Simulation summary

Crystal & Case & Theory & Remark & s-orbital spin population in the atom's PAW sphere [electrons] & p-orbital spin population in the atom's PAW sphere [electrons] & l = 2 spin population in the atom's PAW augmentation sphere [electrons] \\
\hline
InGaZnO$_4$ (amorphous, quench rate = 3 K/ps) & In atom (neighbours O at 2.05, 2.16, 2.18, 2.27 and 2.32 Å; H at 2.02 Å; nearest metal Ga at 3.06 Å; 2.02 Å from the defect) at interstitial H (charge 0; as H on metal; nearest metals In at 2.0 Å, Ga at 2.1 Å, Ga at 2.7 Å, Ga at 2.7 Å and In at 2.8 Å) & LAK on r2SCAN geometries & a learned potential made the glass; the structure isn't a minimum in HSE06; this form is never the stable one in HSE06 & -0.007 & 0.002 & 0.017 \\